Simulation summary

According to vdW-DF2, Mo3WO6 in R3, rhombohedral (remark: doubtful: it includes the strain energy of another functional's geometry) has an energy of mixing from Mo2O3 and W2O3 in the R-3c structure of -8.443 meV/atom.